Calculated properties

Calculations on a surface O atom (bonded to 3 Si; 3.7 Å below the adsorbate-free surface's top heavy atom) beside reacted SiHCl3 (split into Cl3Si (on O) and H (on Si)) on dehydrated amorphous SiO2 with strained, exposed Si sites and 1.4 free OH/nm² (0.69 nm⁻² coverage) with r2SCAN on r2SCAN+rVV10 geometries (remark: one small patch, and a learned potential made the glass; the surface is metastable, as it has a lower form; other products may be lower) yield a Bader charge on O in the ground state of -1.66 e and a Bader charge on core-ionised O, counting the hole's positive charge of -0.98 e.
With r2SCAN on r2SCAN+rVV10 geometries, we obtain for a surface O atom (bonded to 3 Hf, and to Ti of the adsorbate; 1.2 Å below the adsorbate-free surface's top heavy atom) beside the adsorbed product of the step O-H* + TiCl4 → O-TiCl3* + HCl on (-111)-oriented monoclinic HfO2 after surface hydroxylation (2.3 × 10¹⁴ terminal and 2.3 × 10¹⁴ bridging OH groups/cm²) (0.76 nm⁻² coverage) (remark: the product may have lower forms) a Bader charge on O in the ground state of -1.34 e and a Bader charge on core-ionised O, counting the hole's positive charge of -0.84 e.
Calculations on an O atom (bonded to C, and to Al of the surface) of intact adsorbed tBuCOOH on a-Al2O3 with OH coverage of 7.2 nm⁻² (0.90 nm⁻² coverage) with r2SCAN on r2SCAN+rVV10 geometries (remark: one small patch, and a learned potential made the glass; the surface is metastable, as it has a lower form) yield a Bader charge on O in the ground state of -1.30 e, a Bader charge on core-ionised O, counting the hole's positive charge of -0.75 e and a Bader electrons gained by the adsorbate upon core-hole creation (overestimates the charge transfer) of 0.11.